First-principles data

Compound & Symmetry & System & Theory & Remark & Result \\
\hline
rhombohedral ZnPdLuYO$_6$ & R3 & - & r2SCAN & - & m$_e$* 2.19 mₑ \\
trigonal Sn$_2$Ca & P$\bar{3}$m1 & +4.5% [11$\bar{2}$0] uniaxial strain, lateral dimensions fixed & r2SCAN & - & frequency of the lowest Γ-point optical mode (negative values denote imaginary frequencies) 108.4 cm^-1 \\
AuScS2 & R-3m & - & PBEsol & doubtful & m$_e$* 0.38 mₑ \\
cubic CoMnZrGe & F$\bar{4}$3m & +3% biaxial strain parallel to (001), zero out-of-plane strain & r2SCAN+rVV10 & - & strain-induced change in total energy 32.88 meV per atom; ⟨σ$_∥$⟩ (tension positive) 12.21 GPa \\